First-principles data

1. cubic BN (F-43m) with Se at 3.12% of the N positions and a dopant density of 2.7 × 10²¹ /cm³, neutral dopants in a periodic supercell, undoped r2SCAN lattice parameters, without SOC: TASK on r2SCAN geometries (remark: not checked against measurements; the Fermi level is uncertain) Fermi level above the conduction band edge 0.680 eV
2. diffusive transport of cobalt along the Σ5[001](310) symmetric tilt GB in niobium (bcc): RPBE (remark: the same calculation in r2SCAN missed its lab check) energy of the pair of substitutional Co and a vacancy on Nb sites above the most stable state of Co there 0.65 eV
3. β-Ga2O3 in C2/m, Mo on Ga's site, on the Ga site with 6 O neighbours at a mean 2.00 Å, net spin 2 μB at charge +1 and 3 μB at charge 0: DFT (r2SCAN) (remark: the host also self-traps holes; such energies were too low in their lab check) vertical emission energy if radiative (hole capture at charge 0) 1.47 eV
4. polar orthorhombic (Pca21) HfO2 with Lu on 6.25% of the cation sites and compensating vacancies on 1.56% of the O sites, Hf30Lu2O63 SQS (one configuration), (001) film strained biaxially by -2%, collective polarization reversal, anions crossing the cation planes, Pbcm-mediated: DFT (r2SCAN) (remark: the same calculation in r2SCAN+rVV10 missed its lab check; real films switch at far lower fields) intrinsic coercive field from the path's steepest slope (forward) 21.4 MV/cm, intrinsic coercive field from the path's steepest slope (backward) 21.3 MV/cm
5. α-Al2O3 in R-3c, Hf on Al's site next to Zr on Al's site, charge +1, spin 1/2, about C3 symmetry, nucleus: Zr with 6 O at 2.02 to 2.18 Å, part of the defect and with the most spin: r2SCAN on HSE06 geometries (remark: hardly checked against measurements for such a metal; much of the isotropic part may be the PAW potential's error; the isotropic part is numerically unsure by about 3 MHz; the orbital term is left out, and may be large; the isotropic part lacks core polarization; in a test radical the isotropic part was over 25% off the all-electron value) isotropic ⁹¹Zr hyperfine coupling a 16.6 MHz
6. amorphous In-Ga mixed oxide with a molar In-to-Ga ratio of 2:1, O atom (neighbours In at 2.07 Å (which has 5 O), In at 2.08 Å (5 O), In at 2.24 Å (6 O)), quenched, defect-free, sample ID 5, 1 eV broadening applied, energy calibrant: measured ZnO peak: r2SCAN with a full core hole (remark: such values missed their lab check; a learned potential made the glass) onset of the O K-edge absorption (where the cross-section reaches 0.25 Mb) 530.69 eV, centroid of the O K-edge absorption (over 528 to 548 eV) 538.25 eV, peak energy of the O K-edge absorption (1st of 3 peaks) 532.7 eV, peak energy of the O K-edge absorption (2nd of 3 peaks) 537.1 eV, peak energy of the O K-edge absorption (3rd of 3 peaks) 539.8 eV
7. hexagonal WC in P-6m2, gold diffusion via vacancies, substituting for W, as a complex with a vacant W site: RPBE on r2SCAN geometries (remark: not checked against measurements; activation energies built on it missed their lab check) migration barrier (within the (001) plane) 4.15 eV, upper bound on the migration barrier (in all three dimensions) 4.52 eV, top of the highest hop in which the guest moves (above the lowest guest-vacancy pair) 2.98 eV
8. shorted metal-insulator-metal capacitor with RuAl(110) electrodes and a wurtzite ZnO(0001) dielectric, 8 cation planes thick, CsCl-type RuAl strained to fit the film, abrupt single-domain model, at the interface that the polarization points away from: r2SCAN+rVV10 (remark: not checked against measurements; the electrode is strained by up to 6.2%; an electrode reconstructed) distance from the film's outermost cations to the electrode's first plane 2.79 Å, buckling of the electrode's first plane 1.18 Å, Bader charge of the nearer half of the electrode 6.03 e/nm², mean Bader charge of the film's outermost O -1.39 e, greatest height of the film's O beyond its outermost cations 0.69 Å
9. the third transition state in the aqueous cleavage of the Ti-O bond of Ti(OH)2F-OTi(OH)3 (a cluster model of TiO2) by H2O2 (keeping its O-O bond), 3 further explicit waters, etchant at 1 mol/L, a path on which the metal first binds the new group; at this point: H transfer: B3LYP-D4/C-PCM Ti-O distance (bond to the leaving group) 1.899 Å, magnitude of the imaginary frequency 756 cm-1
10. amorphous SiO2 with 4.1 OH per nm², reaction O-H* + (O)2Zr(NEtMe)2* → (O)3Zr(NEtMe)* + HNEtMe (later ligand exchange; following O-H* + Zr(NEtMe)4 → O-Zr(NEtMe)3* + HNEtMe and then O-H* + O-Zr(NEtMe)3* → (O)2Zr(NEtMe)2* + HNEtMe; the grafted Zr is bonded to two O of the surface), 1.45 nm² cell: r2SCAN+rVV10 (remark: not checked against measurements; may be largely strain; one patch of a glass that a learned potential made) reaction energy (to the separated products) 0.27 eV, reaction energy (to the adsorbed products, before desorption) -0.66 eV, desorption energy of the gaseous product 0.93 eV
11. HF attack on a Ge(SiH3)(OH)2-SiH3 cluster representing SiGe with Ge–Si bond rupture in aqueous medium, no added explicit water, 1 mol L⁻¹ etchant, direct reaction path bypassing any adduct: r2SCAN-D4/SMD//B3LYP-D4 (remark: this method missed its lab check) Gibbs energy of the reactant complex relative to the separated reactants (25 °C) -5.7 kJ/mol, Gibbs energy of the transition state relative to the separated reactants (Ge-F forms, Ge-Si breaks and H transfer, 25 °C) 153.6 kJ/mol, Gibbs energy of the product complex relative to the separated reactants (25 °C) -47.9 kJ/mol
12. 4H-SiC in P63mc, Ti on Si's site next to a vacancy of Si, on the hexagonal site of Si and the quasi-cubic site of Si, net spin 2 μB at charge -2 and 1 μB at charge -3: DD-r2SCAN mass-weighted displacement ΔQ between the charge states (-2/-3) 0.99 amu^½ Å, largest displacement of an atom between the charge states (-2/-3) 0.08 Å
13. adsorbate-free Pt(111), reaction NMe2* → MeN=CH2* + H* (ligand's decomposition on a metal; following HNMe2 → NMe2* + H), A = 1.07 nm² per surface cell: rev-vdW-DF2//r2SCAN+rVV10 (remark: not checked against measurements; its electronic state is in doubt) reaction energy -0.51 eV
14. amorphous In-Ga oxide (In:Ga = 1:1), 14 non-hydroxyl O atoms (those within 4 Å of the defect) at interstitial H (charge +1; as a hydroxyl; nearest metals Ga at 2.5 Å, In at 2.7 Å, In at 2.7 Å, Ga at 2.8 Å and In at 3.1 Å): DFT (r2SCAN) (remark: not checked against measurements; a learned potential made the glass; without the cell's charged background, about 0.2 eV higher per unit of positive charge) mean initial-state O 1s binding-energy shift (relative to the same atoms without the defect) 0.04 eV
15. adsorbate-free θ-phase TaN(0001) with Ta as the top layer, ordered monolayer of the thiol C4H10S (R-SH → RS* + ½ H2, R = butyl), coverage 4.48 molecules nm⁻², 1 per surface cell: BEEF-vdW on rev-vdW-DF2 geometries (remark: not checked against measurements) work function of the uncoated surface 5.26 eV
16. amorphous In-Zn mixed oxide with a molar In-to-Zn ratio of 2:1, O atom (bonded to 2 In and 2 Zn at 1.97 to 2.23 Å), defect-free, melt-quenched sample 3: LAK on r2SCAN geometries (remark: such values missed their lab check; a learned potential made the glass) quadrupole coupling C_Q of ¹⁷O -0.74 MHz